PBEsol ΔSCF on r2SCAN+rVV10 geometries run on CoSi2(111) (bare, Si-Co-Si termination), surface Co atom (bonded to 7 Si, and to Al of the adsorbate; 0.6 Å below the adsorbate-free surface's top heavy atom) beside intact adsorbed Al(NMe2)3, at a coverage of 0.91/nm² (remark: its lab check passed, but had no case like this; its calibration, in a metal, may not carry over) finished: EB(Co 2p3/2) (EF = 0, calibrated to one experimental line) = 778.61 eV
RPBE ΔSCF on r2SCAN+rVV10 geometries run on clean (111) surface of iridium, Co atom (bonded to 4 C, and to 2 Ir of the surface) of intact adsorbed dicobalt hexacarbonyl tert-butylacetylene, at a coverage of 0.63/nm² (remark: its lab check passed, but had no case like this; partly dissociated, with a bond stretched by over 18%; its calibration, in a metal, may not carry over; at best metastable, as a reacted form is lower; less sure for a transition metal in a compound) finished: EB(Co 2p3/2) (EF = 0, calibrated to one experimental line) = 778.89 eV
PBEsol ΔSCF on r2SCAN+rVV10 geometries run on clean (0001) surface of cobalt, surface Co atom (bonded to 9 Co, and to W of the adsorbate; level with the adsorbate-free surface's top heavy atom) beside the adsorbed product of the step WF5* → WF4* + F* (earlier: WF6 dissociates at its bond to F), at a coverage of 1.19/nm² (remark: its lab check passed, but had no case like this; its calibration, in a metal, may not carry over; the product may have lower forms; about the mean of a spin-split line) finished: EB(Co 2p3/2) (EF = 0, calibrated to one experimental line) = 778.75 eV
HSE06 ΔSCF on r2SCAN+rVV10 geometries run on bare, unpassivated (-111) surface of the monoclinic polymorph of HfO2, Co atom (bonded to 5 C and Co; one of 2 alike) of intact adsorbed dicobalt hexacarbonyl tert-butylacetylene, at a coverage of 0.76/nm² (remark: its lab check passed, but had no case like this; its calibration, in a metal, may not carry over; at best metastable, as a reacted form is lower; less sure for a transition metal in a compound) finished: Co 2p3/2 BE (vs. E_vac of the adsorbate-free surface, one-point calibration to experiment) = 785.66 eV